First-principles data

α-cristobalite SiO2(101) with a single-silanol density of 4.9 nm⁻², band of the symmetric N-C stretch of CH3 bonded to N (3 modes per cell) at the reacting site after the step Zr-O-H* + Hf(NMe2)4 → Zr-O-Hf(NMe2)3* + HNMe2 (earlier: ZrCl4 binds at O-H and loses Cl as HCl, then H2O replaces the grafted group's Cl with OH, releasing HCl (three times)), 1.6 nm² cell | rev-vdW-DF2 (remark: the product may have lower forms) | average length of the stretching bonds 1.460 angstrom
hydroxylated m-ZrO2(-111), OH_br density = 4.5 nm⁻² (br = bridging), reaction O-Zr(C5H5)(NMe2)2* → O-ZrH(C5H5)(NMe2)* + MeN=CH2 (β-hydride elimination; following O-H* + ZrCp(NMe2)3 → O-Zr(C5H5)(NMe2)2* + HNMe2; the grafted Zr is bonded to two O of the surface), 1.33 nm² cell | RPBE//r²SCAN+rVV10 (remark: not checked against measurements) | ΔE to the non-interacting products (reaction energy) 0.53 eV | energy change of reaction up to the adsorbed products 0.74 eV | desorption energy of the gaseous product -0.21 eV
the reactant complex of the gas-phase abstraction Ru(cod)(CO)3 + O → Ru(cyclo[CH2CH2CHCHCH2CHCHCH])(CO)3 + OH, triplet; cod: 1,5-cyclooctadiene | ωB97X-D3(BJ) | S − S(separated reactants) at 298 K and 1 bar -98.1 J/(mol K) | r(Ru–O) for the extra bond linking the two reactants 1.94 angstrom | Mayer bond order of the additional Ru–O bond between the two reactants 0.96 | Hirshfeld partial charge summed over the first reactant's atoms 0.35 e | net spin population on the first reactant fragment 1.09
amorphous In-Ga-Zn oxide (In:Ga:Zn = 1:4:1), O atom (bonded to 2 In and 2 Ga; 3.71 Å from the defect) at interstitial H (charge -1; as a hydroxyl; nearest metals Ga at 2.5 Å, Ga at 2.6 Å, In at 2.8 Å, Ga at 2.8 Å and Ga at 3.6 Å) | HSE06 on r²SCAN geometries (remark: such values missed their lab check; a learned potential made the glass; metals trap two of the electrons, and in HSE06 such forms are almost never as stable as charge +1) | ¹⁷O quadrupolar coupling constant C_Q 3.99 MHz